DFT results

PBE0 predicts that rhombohedral ZnCdMg2O4 (space group R3m, rhombohedral) has a calculated band gap of 3.55 eV.
WC predicts that fluorite-type CoSi2 (biaxially strained by -1.2% in the (001) plane) has a calculated band gap of 0.00 eV.
LDA (VWN)+U gives MnNiCl2Br2 (space group C2/m) a calculated band gap of 1.60 eV.
revPBE predicts that monoclinic TaSiCSn (space group Cm, monoclinic) (pressure: 0.5 GPa) has a calculated band gap of 0.00 eV.
PBE predicts that monoclinic Nb5Ta3N8 (space group Pm, monoclinic) (pressure: 8 GPa) has a calculated band gap of 0.00 eV.
HSE06@PBE gives AlTaO4 (space group Pbcn) (+1% biaxial strain in the (010) plane) a calculated band gap of 5.22 eV.
PBEsol gives orthorhombic HfZrSr2O6 (space group Amm2, orthorhombic) (pressure: 4 GPa) a calculated band gap of 3.55 eV.
PBE0@PBE predicts that hexagonal Ca4RbAsO3 (space group P-6m2, hexagonal) has a calculated band gap of 2.84 eV.
r²SCAN gives trigonal WMoCO (space group P3m1, trigonal) (cell parameters taken from TaWCO) a calculated band gap of 0.00 eV.
PBE0@PBE gives α-AgSbS2 (space group C2/c, monoclinic) (under uniaxial strain of -0.75% in the [001] direction) a calculated band gap of 2.82 eV. Experimentally, unstrained AgSbS2 (miargyrite, C2/c) has a band gap of 1.7 eV.
LDA predicts that rhombohedral Sb2Se2Te (space group R-3m, rhombohedral) (biaxially strained by +1% in the (0001) plane) has a calculated band gap of 0.00 eV.
PBE+D3(BJ) gives gamma-TeO2 a calculated band gap of 2.90 eV. As measured, TeO2 (amorphous) has an optical gap of 3.79 eV (UV optical absorption).
LAK gives cubic NiHfSi (space group F-43m, cubic) a calculated band gap of 0.91 eV.
PBEsol predicts that Bi2O2Se (space group I4/mmm) (+0.8% biaxial strain in the (110) plane) has a calculated band gap of 0.42 eV.
HSE06 gives monoclinic SnZrO4 (space group Pc, monoclinic) a calculated band gap of 4.76 eV.
PBEsol gives a freestanding sheet of As2Se3 (+1.6% uniaxial strain along the shortest lattice vector) a calculated band gap of 1.49 eV.
HSE06 gives monoclinic HfY2SiO7 (space group Cm, monoclinic) a calculated band gap of 6.37 eV.
vdW-DF2 predicts that rhombohedral GaIn2BiO6 (space group R3, rhombohedral) has a calculated band gap of 2.00 eV.
HSE06@PBE gives hexagonal MgNaP (space group P6_3mc, hexagonal) (biaxially strained by +0.75% in the (0001) plane) a calculated band gap of 1.69 eV.
PBE gives ZnIn2Se4 (space group I-4) a calculated band gap of 0.98 eV. Experiment gives ZnIn2Se4 (I-4) a band gap of 1.82 eV (defect chalcopyrite, photoelectric).
PBEsol gives Sr3MgPtO6 (space group R-3c) (+1.6% uniaxial strain along [1-100]) a calculated band gap of 2.75 eV.
PBE+D3 gives trigonal GaIn3Se4 (space group P3m1, trigonal) (under uniaxial strain of -0.5% in the [0001] direction) a calculated band gap of 0.30 eV.
PBEsol predicts that C15 Co2Ti (space group Fd-3m, cubic) (under uniaxial strain of -3% in the [001] direction) has a calculated band gap of 0.00 eV.
HSE06@PBE predicts that monoclinic AlGaAsP (space group Cm, monoclinic) (under uniaxial strain of +3% in the [100] direction) has a calculated band gap of 1.99 eV.